Simulation summary

| Crystal | Space group | Case | Functional | Remark | Result |
|---|---|---|---|---|---|
| cleavage of the HfF(OH)–OH bond in gas-phase HfF(OH)₂ | - | - | r2SCAN-D4//ωB97X-D3(BJ) | not checked against measurements | bond cleavage energy at 0 K 5.66 eV |
| Al(acac)Cl₂* → AlCl₂* + acac* on the Al/Rh-terminated RhAl(110) surface | - | acac: acetylacetonate | RPBE//rev-vdW-DF2 | DFT didn't follow the whole path | Ea,app (from the gas-phase reactant) 1.48 eV |
| initially bare rutile SnO2(110), after adsorbing 1.6 HCl per nm² | - | reaction HCl(g) → HCl(surface, split or whole), 1.29 nm² cell | HSE06//r2SCAN+rVV10 | not checked against measurements; sensitive to the slab's thickness | coverage-averaged reaction energy, 0 → this coverage -2.21 eV; average reaction energy from 0.8 per nm² to this coverage -2.25 eV |
| one K atom on free-standing monolayer h-BN with a four-atom hole (one N and its three neighbours) whose 6 rim atoms are replaced by O | - | - | RPBE on r2SCAN+rVV10 geometries | not checked against measurements; leaving the opening costs more | penetration barrier through the sheet from the landing site 0.38 eV |
| interstitial O₂ in amorphous In-Zn-O (In:Zn = 2:1) | - | at a site beside a void where it rests at charge 0 as a triplet O2 molecule, with O bonded to Zn at 2.18 Å, In at 2.62 Å, and O bonded to In at 2.59 Å | DD-PBE0 | a learned potential made the glass; not checked against measurements, and a related check on crystals missed; one site in one model; includes a lasting rearrangement of the glass | trap depth Ec − Et (−1/0) 1.21 eV; trap depth Ec − Et (−2/−1) 0.24 eV |
| α-cristobalite SiO₂(101) surface with 4.9 Si-CH₃ groups per nm² | - | C atom (in C5H8O2; bonded to 2 C and O) of reacted acetylacetone (enol) (turned into C6H11O2 (with CH3 from the slab, on Si)), θ = 0.61 nm⁻² | HSE06 ΔSCF on r2SCAN+rVV10 geometries | its lab check passed, but had no case like this; other products may be lower | binding energy Eb of the carbon 1s level with respect to the vacuum level of the surface without adsorbates (calibrated to one measured line) 291.14 eV |
| non-polar orthorhombic (Pbcn) HfO2 with Te on 3.12% of the cation sites | - | stress-free, one quasi-random Hf31TeO64 cell | HSE06 on r2SCAN+rVV10 geometries | not checked against measurements | total energy difference with respect to the polar Pca2_1 polymorph 2.3 meV per formula unit |
| gaseous RhH(PF3)4⁺ | - | doublet, cation of: hydridotetrakis(trifluorophosphine)rhodium | ωB97X-D3(BJ) | - | max. bond angle P-Rh-P 156 ° |
| reaction of adsorbed CH₃OH with adsorbed Cl to give adsorbed CH₃O and adsorbed HCl on Rh(111) pre-covered with 6.0 Cl atoms per nm² | - | surface cell area 1.01 nm² | optB88-vdW//rev-vdW-DF2 | the same calculation in rev-vdW-DF2 missed its lab check on clean surfaces' barriers; the clean surface's value is doubtful | ΔΔE_TS (covered − clean, each vs. gas phase) 0.47 eV |
| gas-phase reaction PH2(NEt2) → PH3 + EtN=CHMe | - | - | transition-state theory on r2SCAN-D4//PBE0-D3(BJ) | not checked against measurements | log10(k∞/s⁻¹) at 200 °C -19.1; log10(k∞/s⁻¹) at 300 °C -13.4; log10(k∞/s⁻¹) at 400 °C -9.3 |
| CH₃N(C)CH₂* → CH₃NC* + CH₂* on Mo(110) | - | - | optB88-vdW//rev-vdW-DF2 | the same calculation in rev-vdW-DF2 missed its lab check | barrier height from the adsorbed reactant to the transition state 0.59 eV |
| aqueous conversion of [Cu(SO4)(H2O)5] (octahedral, doublet, ligand bound by 1 sulfuryl O) to [Cu(SO4)(H2O)4] (square pyramidal, doublet, ligand bound by 1 sulfuryl O) | - | balanced by liquid water; ligand, in any protonation state: sulfate | PBE0-D3(BJ)/SMD//B3LYP-D4 with no outer waters | not checked against measurements | standard Gibbs energy difference (products − reactants) at 25 °C -6.2 kJ/mol |
| aqueous-phase reaction in which HO₂⁻ oxidizes the Ge-Ge bond of the germanium model cluster GeF₃-GeH₃ | - | reactants plus 3 explicit H2O, etchant conc. 1 M, multistep oxidative route | ωB97M-V/SMD//B3LYP-D4 | this method missed its lab check; probably too high, as this functional overestimates saddles with a long O-O bond; ωB97M-V's barriers for Ge and SiGe are far above those from measured etch rates | gas-phase electronic contribution to ΔG‡ at 25 °C 107.4 kJ/mol; continuum solvation contribution to ΔG‡ at 25 °C -11.3 kJ/mol; zero-point component ΔE_ZPE of the Gibbs activation energy at 25 °C -6.4 kJ/mol; thermal enthalpy component of the free energy barrier at 25 °C -0.1 kJ/mol; entropy term (-TΔS) of the free energy barrier at 25 °C 1.8 kJ/mol |
| amorphous In-Ga-Zn oxide (In:Ga:Zn = 10:1:1) | - | O atom (bonded to 2 In and 1 Ga; to 3 In and 1 Ga without the defect; 3.32 Å from the defect) at an O vacancy (charge 0; the missing O was bonded to 2 In and 1 Ga; nearest metals In at 1.7 Å, In at 1.8 Å, Ga at 2.2 Å, In at 3.6 Å and Zn at 3.8 Å) | r2SCAN | such values missed their lab check; a learned potential made the glass; it may ionize in a larger cell | ¹⁷O QCC (C_Q) 1.91 MHz; asymmetry parameter η of the electric field gradient tensor 0.83 |
| Cu_ad on the Al-terminated (111̄) surface of CuAl (C2/m) | - | most stable displacive 1×1 reconstruction found, indexed in the β = 125° cell | RPBE | not checked against measurements; another, rearranged cut of this plane is lower; this form of the face wouldn't be stable in equilibrium | effective energy of formation at 300 °C with respect to the bulk stoichiometric crystal 0.28 eV |
| gaseous IrF2(NH2) | - | name: amidodifluoroiridium | binary-encounter-Bethe (BEB) theory on Hartree-Fock orbitals with an ωB97M-V threshold | not checked against measurements; Hartree-Fock's electronic state may differ from DFT's | 10 eV total electron ionisation (EI) cross-section 0.101 Å²; 12 eV total electron ionisation (EI) cross-section 0.376 Å²; 15 eV total electron ionisation (EI) cross-section 1.12 Å²; 20 eV total electron ionisation (EI) cross-section 2.58 Å²; 30 eV total electron ionisation (EI) cross-section 5.46 Å²; 50 eV total electron ionisation (EI) cross-section 8.22 Å² |
| c-Si | - | Al(Si)–Crᵢ, charge 0, spin 5/2, about C3v symmetry, nucleus: Al with 4 Si at 2.36 to 2.49 Å and 1 Cr at 2.51 Å, part of the defect, 2.51 Å from the atom with the most spin | PBEsol on HSE06 geometries | the isotropic part lacks core polarization | isotropic component of the aluminum-27 hyperfine interaction -3.11 MHz; ²⁷Al anisotropic hyperfine constant b (A∥ = a + 2b) -0.46 MHz |
| isolated neutral Ca–V diatomic system | - | lowest-energy state found, with respect to the isolated atoms | scalar-relativistic r2SCAN | not checked against measurements | interaction energy at a separation of 0.2 Å 8818.8 eV; interaction energy at a separation of 0.25 Å 5545.6 eV; interaction energy at a separation of 0.3 Å 3635.0 eV; interaction energy at a separation of 0.35 Å 2461.3 eV; interaction energy at a separation of 0.4 Å 1714.7 eV; interaction energy at a separation of 0.45 Å 1234.4 eV |
| EtOH adsorbed on hydroxylated monoclinic HfO2(001), with 7.6 bridging OH per nm² | - | 0.95 intact molecules per nm² | r2SCAN+rVV10 | not checked against measurements | E_ads (negative for stable adsorption) -1.22 eV |
| gas-phase dissociation WCl5(NEtMe) → WCl4(NEtMe) + Cl | - | - | PBE0-D3(BJ)//ωB97X-D3(BJ) | not checked against measurements | bond cleavage energy at 0 K 2.26 eV |
| bulk ZnF₂ crystal | P42/mnm | etch reaction ZnF2(s) + 2 CH4(g) → Zn(CH3)2(g) + 2 HF(g) | HSE06-D3(BJ)//r2SCAN+rVV10 | only r2SCAN+rVV10 has a lab check's verdict | overall energy of reaction per atom etched 4.20 eV |
| β-Si3N4 | P63/m | C on Si's site, charge +1, spin 1/2, about Cs symmetry, nucleus: N with 2 Si at 1.72 to 1.73 Å, with the most spin | r2SCAN on HSE06 geometries | in a test radical the isotropic part was over 25% off the all-electron value | a_iso(¹⁴N) 47.5 MHz; ¹⁴N dipolar HFCC A_dip (A∥ = A_iso + 2A_dip) 36.7 MHz |
| Pt₁₃In₉ | C2/m | r²SCAN geometry, b < c < a setting | r2SCAN + Boltzmann transport with a constant mean free path | this method missed its lab check; the mean Hall coefficient's sign depends on the scattering that is assumed; the bands' parts of the mean Hall coefficient nearly cancel, so unequal scattering could change even its sign | low-field ordinary Hall constant at 295 K, averaged over field directions (positive if hole-like) -1.89 ×10⁻¹⁰ m³/C |
| hydroxylated monoclinic ZrO2(-111), with 4.5 bridging OH per nm² | - | reaction O-H* + Ru(EtCp)2 → O-Ru(EtCp)* + EtCpH (Ru(EtCp)2 = bis(ethylcyclopentadienyl)ruthenium) at a full inhibitor layer of 3-hexyne (bound by hexyne + H* → C6H11*; 3.0 per nm²), 1.33 nm² cell, gas at 10 Pa | transition-state theory on optB88-vdW//r2SCAN+rVV10 | not checked against measurements; from a constrained structure, not a true saddle; the final products' energy is unknown; with estimated vibrations | log10 of the net rate per site in s⁻¹ at 150 °C, for this reaction in the absence of competing ones -57.1; log10 of the net rate per site in s⁻¹ at 250 °C, for this reaction in the absence of competing ones -46.5; log10 of the net rate per site in s⁻¹ at 350 °C, for this reaction in the absence of competing ones -39.4 |